Calculated properties

| formula | symmetry | method | remark | highest zone-center phonon frequency [cm-1] |
|---|---|---|---|---|
| FeNiS4 | P2/m | MACE-MPA-0 (machine-learned potential) | without LO-TO splitting | 361 |
| ZrTa$_{2}$Si$_{6}$ | No. 21 | MACE-MPA-0 (machine-learned potential) | without LO-TO splitting | 380 |
| NbW$_{2}$Mo$_{2}$ | No. 69 | MACE-MPA-0 (machine-learned potential) | without LO-TO splitting | 218 |
| SnGe$_{2}$SeTe$_{2}$ | No. 156 | PBEsol | without LO-TO splitting | 173 |
| Sc$_{3}$In$_{2}$N$_{5}$ | No. 12 | PET-OMAD-S (machine-learned potential) | without LO-TO splitting | 580 |
| TaNbP$_{4}$ | No. 8 | PBEsol | without LO-TO splitting | 445 |
| Ta$_{3}$As$_{2}$P | No. 44 | MACE-MPA-0 (machine-learned potential) | without LO-TO splitting | 361 |
| In$_{2}$AlNP$_{2}$ | No. 156 | MACE-MPA-0 (machine-learned potential) | without LO-TO splitting | 496 |
| InGaNAs | No. 156 | PET-OMat-S (machine-learned potential) | without LO-TO splitting | 507 |
| CoCu$_{2}$ | No. 164 | MACE-MPA-0 (machine-learned potential) | without LO-TO splitting | 214 |
| W$_{2}$Mo$_{5}$ | No. 166 | EAM (force field) | without LO-TO splitting | 255 |
| Ti$_{2}$Pt$_{2}$GeSi | No. 160 | MACE-MPA-0+D3(BJ) (machine-learned potential) | without LO-TO splitting | 301 |
| SnGe$_{2}$Se$_{2}$Te | No. 156 | PBE | without LO-TO splitting | 179 |
| HfTa$_{2}$Si$_{6}$ | No. 21 | PET-MAD-S 1.6 (machine-learned potential) | without LO-TO splitting | 382 |
| ZrNb$_{2}$CN$_{2}$ | No. 71 | MACE-MPA-0 (machine-learned potential) | without LO-TO splitting | 536 |
| Cd$_{4}$ZnTe$_{5}$ | No. 44 | PBE | without LO-TO splitting | 163 |
| Co$_{2}$PdNi | No. 166 | MACE-MPA-0 (machine-learned potential) | without LO-TO splitting | 242 |
| IrNiSi$_{2}$ | No. 26 | PET-OMat-S (machine-learned potential) | without LO-TO splitting | 418 |
| In$_{2}$SeS | No. 31 | PET-OMat-S (machine-learned potential) | doubtful: it relaxed to a cell whose proportions differ from the given one's by over 8%; without LO-TO splitting | 291 |
| AuCuIn$_{8}$ | No. 21 | PET-OMAD-S (machine-learned potential) | without LO-TO splitting | 157 |
| InAlO$_{3}$ | No. 161 | MACE-MPA-0+D3(BJ) (machine-learned potential) | without LO-TO splitting | 673 |
| MgGeN$_{2}$ | No. 156 | r²SCAN+D3(BJ) | without LO-TO splitting | 846 |
| TaNbP2 | Cm | PBE | without LO-TO splitting | 417 |
| Ru5Pt | Pmmn | SevenNet-0 (machine-learned potential) | without LO-TO splitting | 235 |
| MgZn$_{5}$O$_{6}$ | No. 157 | rigid-ion Morse (force field) | without LO-TO splitting | 653 |
| HfZr$_{2}$N$_{3}$ | No. 12 | MACE-MPA-0 (machine-learned potential) | without LO-TO splitting | 488 |
| Ge$_{5}$S$_{2}$Te$_{3}$ | No. 8 | PET-MAD-S 1.6 (machine-learned potential) | without LO-TO splitting | 273 |
| Ta$_{2}$W$_{2}$Mo | No. 107 | EAM (force field) | without LO-TO splitting | 202 |
| NaLaNi$_{2}$O$_{4}$ | No. 38 | MACE-MPA-0 (machine-learned potential) | without LO-TO splitting | 561 |
| NbWSi$_{4}$ | No. 11 | PET-MAD-S 1.6 (machine-learned potential) | without LO-TO splitting | 396 |
| Pd$_{2}$GeSi | No. 31 | PET-OMat-S (machine-learned potential) | without LO-TO splitting | 348 |
| Ni$_{3}$Al$_{4}$ | No. 12 | MACE-MPA-0 (machine-learned potential) | without LO-TO splitting | 397 |